Simulation summary

With r²SCAN with semicore states, we obtain for an O atom (bonded to 1 Ga and 2 Zn at 1.80 to 2.11 Å) in amorphous InGaZnO4 of low density (4.75 g/cm³) (defect-free, quenched sample 8) (remark: such values missed their lab check; a learned potential made the glass) a quadrupole coupling C_Q of ¹⁷O of 4.60 MHz.